Calculations on a neutral P vacancy in BaFeP (P4/nmm) (24-atom cell, from the pure elements) with DFT-r2SCAN (remark: doubtful: the cell isn't fully relaxed) yield a defect formation enthalpy ΔHf of 2.93 eV.
With PBEsol+DMFT, we obtain for Ti₄Co₃Pd (R3̄m, rhombohedral) a largest long-lived d-shell local moment in the paramagnetic state of 0.480 Bohr magnetons and a largest instantaneous d-shell magnetic moment of 1.642 Bohr magnetons.
With DFT-r2SCAN, we obtain for MnCu₃Al₄ (P4/mmm, tetragonal) a total magnetic moment per atom of 0.36 μ_B/atom.
With r2SCAN+rVV10, we obtain for substitutional In on the Ni site (In_Ni) in rutile NiF₂ (P4₂/mnm, tetragonal) (1 out of 8) a substitution energy E_sub of 0.67 eV.
Calculations on the (100) surface of SrScIn (P4/nmm, tetragonal) (4.9-Å-thick slab) with DFT-PBEsol yield a workfunction of 2.52 eV.
Calculations on the (010) surface of V₃Al (Cmmm, orthorhombic) (4.2-Å-thick slab) with PET-MAD-S 1.6 (machine-learned potential) yield a specific surface energy of 2.12 J/m^2.
With DFT-HSE06, we obtain for Rh substituting for Cu in delafossite YCuO2 (R-3m) (1 in 7) a length of lattice vector a of 3.535 Å, a c of 17.14 Å, an avg. dopant–NN distance (2 neighbors) of 1.909 Å and a relative variation of the volume per atom of 0.808 %.
With DFT-PBEsol, we obtain for substitutional Sb on the W site (Sb_W) in WAlO₄ (C2/m, monoclinic) (1 out of 6) (remark: doubtful) a substitution energy E_sub of 2.93 eV.
Calculations on substitutional vanadium on the Hf site in a sheet of Hf₃S₄Se₂ (1 out of 12) with DFT-PBEsol yield a substitution energy E_sub of 2.74 eV.
Calculations on LuSc₅IrO₁₂ (P1, triclinic) with DFT-r2SCAN (remark: doubtful) yield a directionally averaged hole effective mass (harmonic mean) of 2.513 mₑ.
Calculations on K3H2F (Immm) with DFT (LDA) yield a directionally averaged hole effective mass (harmonic mean) of 1.536 mₑ.
Calculations on the (110) surface of CoPt4Ni (P4/mmm) (7.7 Å film) with AM05 yield a mean density of states in a window of roughly ±0.2 eV centred on EF of 1.424 states/eV per atom, a spin polarisation of the electronic states near the Fermi level of -38.80 % and a max. atomic spin moment ms of 2.000 Bohr magnetons.